Task: estimate the PBEsol on r²SCAN+rVV10 geometries result for a free-standing (011) film of 8 cation layers cut from polar orthorhombic (Pca21) ZrO2 (polar axis c, with 1 × (O replaced by NH) on each face per 38 Å² cell, faces named by its polarization as cut) (remark: not checked against measurements; the film left that phase as it relaxed, and what it became depends on the search).
Answer: surface excess energy per unit area, averaged over the top and bottom surfaces and referenced to the crystal and free NH3 and H2O at 0 K 1.669 J m-2 and energy above the monoclinic bulk (space group P21/c), with NH3 and H2O referenced to the free molecules at 0 K 545.1 meV per cation

Q: What does r²SCAN+rVV10 give for a slab model of the orthorhombic Pca21 Hf0.5Zr0.5O2 (001) surface (free-standing, 6 cation layers) (bare slab with optimized in-plane lattice, c as the polar axis, Hf planes alternating with Zr planes, areas and positive/negative faces defined as cut) (remark: not checked against measurements; the film left that phase as it relaxed, and what it became depends on the search)?
A: The surface excess energy per unit area relative to the parent crystal, averaged over both sides is 1.301 J m-2, the energy measured from that of the bulk P21/c monoclinic structure is 397.3 meV per cation and the vacuum level offset ΔE_vac (positive polar face minus negative polar face) is 0.01 eV.

Q: What does r²SCAN+rVV10 give for an unsupported 8-cation-layer HfO2 (112) slab cleaved from the tetragonal P42/nmc phase (indexed in a 3.6 × 3.6 × 5.2 Å basis, double-sided H2O adsorption, 5 per side per 36 Å² cell) (remark: not checked against measurements; the film left that phase as it relaxed, and what it became depends on the search)?
A: The slab energy in excess of the bulk crystal and free H2O at 0 K, divided by the total area of both surfaces is -1.240 J m-2 and the energy measured from the monoclinic (P21/c) bulk and a reservoir of free H2O at 0 K is -224.0 meV per cation.